1. amorphous phase of InGaZnO4 (270 K/ps quench), O atom (bonded to 1 In, 1 Ga and 1 Zn; 2.70 Å from the defect) at interstitial H (charge -1; as a hydroxyl; nearest metals Ga at 2.4 Å, In at 2.5 Å, Zn at 2.5 Å, In at 2.8 Å and In at 2.8 Å): LAK on r2SCAN geometries (remark: such values missed their lab check; a learned potential made the glass; metals trap two of the electrons, and in HSE06 such forms are almost never as stable as charge +1; includes a lasting rearrangement of the glass) ¹⁷O NMR quadrupolar coupling parameter C_Q 3.97 MHz